Calculated properties

Crystal, Space group, System, Theory, Result
InGa₂Al₃N₆, "Cm, monoclinic", +0.5% uniaxial strain along [001], PBEsol, "hole mass (harmonic mean over directions) 0.688 m_e; energy relative to the unstrained cell 0.261 meV/atom; uniaxial stress, positive in tension 1.566 GPa"
Sn2C3Si3, Cm, -, PET-OMat-S (machine-learned potential), lowest optical phonon at the zone centre (negative if imaginary) 100.3 cm⁻¹
CuNi₂O₃, "P3̄m1, trigonal", -, PBE, lattice constant a 2.968 Å; lattice constant c 7.377 Å; density 6.753 g/cm³; mean distance to the nearest neighbour 2.078 Å
LiIrIn₂, "Fm3̄m, cubic", -, PET-OMat-S (machine-learned potential), longitudinal speed of sound in a polycrystal 3.788 km/s; transverse speed of sound in a polycrystal 1.868 km/s; elastic Debye temperature 240.4 K